Simulation summary

Si4C3Ge (space group R3m) was studied in SCAN (remark: doubtful: it includes the strain energy of another functional's geometry), where its ΔHf equals 0.04 eV/atom.
Within GGA-PBEsol, PbSnCdSe3 (space group I4mm) is found to have a ΔHf of -0.46 eV/atom.
Within revPBE+D3(BJ), In2GaAlN4 (space group Cm) (remark: doubtful: it includes the strain energy of another functional's geometry) is found to have a ΔHf of -0.39 eV/atom.
Within r²SCAN, MoTiN (space group Pmn21) (remark: doubtful: it includes the strain energy of another functional's geometry) is found to have a ΔHf of -1.01 eV/atom.
Within GGA-PBE, Hg2Zn2S3Se (space group P3m1) is found to have a ΔHf of -0.42 eV/atom.
Within PBE+U, Lu2Cr2O7 (space group I41/amd) is found to have a ΔHf of -2.99 eV/atom.
Ta3TiVC5 (space group I4mm) was studied in GGA-PBE, where its ΔHf equals -0.67 eV/atom.
Suzuki-type Na6CdCl8 was studied in GGA-PBE, where its ΔHf equals -1.71 eV/atom.
Mo2Pt2Cu (space group I4mm) was studied in r²SCAN, where its ΔHf equals -0.18 eV/atom.
Zn2SeTe (space group Pm) (ordered, space group Pm, 56% unlike pairs) was studied in LAK (remark: doubtful: it includes the strain energy of another functional's geometry), where its ΔHf equals -0.71 eV/atom.
MgZn2S2Se (space group P3m1) was studied in GGA-PBE, where its ΔHf equals -0.95 eV/atom.
Within SevenNet-0 (machine-learned potential), Mg2HfZrO6 (space group P4/mmm) is found to have a ΔHf of -2.54 eV/atom.
Hf8C5 (space group R-3m) was studied in GGA-PBEsol, where its ΔHf equals -0.81 eV/atom.
Within PBE+D3(BJ), Janus SnSSe (space group P3m1) is found to have a ΔHf of -0.45 eV/atom.
MgSnO2 (space group P4/nmm) was studied in MACE-MPA-0+D3(BJ) (machine-learned potential), where its ΔHf equals -2.03 eV/atom.
In experiments on NaCrO2 (R-3m), the formation enthalpy is -876.5 kJ/mol (hexagonal, 298 K). O3-NaCrO2 was studied in GGA-PBEsol (remark: not the ground state), where its ΔHf equals -1.91 eV/atom.
Within PW91, ScAgC2 (space group P4/nmm) is found to have a ΔHf of 0.13 eV/atom.
Within PET-OMat-S (machine-learned potential), InGaN2 (space group P3m1) is found to have a ΔHf of -0.17 eV/atom.
In2PSb (space group P-4m2) was studied in r²SCAN, where its ΔHf equals -0.25 eV/atom.
Within GGA-PBE, SrSbBr (space group Fmmm) is found to have a ΔHf of -1.19 eV/atom.
Hg2Sn2STe3 (space group Pmmm) was studied in PET-MAD-S 1.6 (machine-learned potential), where its ΔHf equals -0.20 eV/atom.
TaHf7Si8 (space group Pmmm) was studied in GGA-PBE (remark: doubtful: it includes the strain energy of another functional's geometry), where its ΔHf equals -0.43 eV/atom.
In the lab, Ag2F (P-3m1) shows a formation enthalpy of -211 kJ/mol, or -0.729 eV/atom (298.15 K). silver subfluoride (Ag2F) (space group P-3m1) was studied in SevenNet-0 (machine-learned potential), where its ΔHf equals -0.70 eV/atom.
NaLaHf2O6 (space group Amm2) was studied in SevenNet-0 (machine-learned potential), where its ΔHf equals -3.29 eV/atom.